DFT results

compound, space group, system, functional, volume [Å³ per atom]
ZrSiC2, No. 8, pressure: 6 GPa, PBE, 12